Calculated properties

## NiCoFeF₆ (P4₂nm)
r2SCAN+U results
G: 37.1 GPa
E-modulus: 101 GPa
Poisson's ratio: 0.36
mass density: 4.54 g cm⁻³
modulus of hydrostatic compression: 117 GPa
universal anisotropic index: 2.6

## BaIrZnGa₂ (P4/mmm)
DFT-r2SCAN results
Re εr at 633 nm wavelength: 12
optical dielectric constant (imaginary part, 633 nm): 12

## Sc₆NiIn₂ (P6̄2m)
DFT-r2SCAN results
average Bader volume of Sc: 14.5 Å^3
average Bader volume of Ni: 33.2 Å^3
average Bader volume of In: 39.6 Å^3

## Ag₂CuMnO₄ (P2/m)
DFT-HSE06 results
max. abs. magnetic moment per Mn atom (within atomic spheres): 2.69 μB
max. abs. magnetic moment per Cu atom (within atomic spheres): 0.74 μB
max. abs. magnetic moment per O atom (within atomic spheres): 0.15 μB